Simulation summary

When the reaction WO$_{2}$Cl$_{2}$(g) + SiH$_{2}$Cl$_{2}$(g) → WO$_{2}$(SiHCl$_{2}$)Cl(g) + HCl(g) is calculated with ωB97X-D3(BJ), the W-Si distance (new bond in the first product) is 2.54 Å, the W-Si Mayer bond order (new bond in the first product) is 0.86, the Hirshfeld charge on the W in the first product is 0.67 e, the H-Cl distance (new bond in the second product) is 1.28 Å and the H-Cl Mayer bond order (new bond in the second product) is 0.99.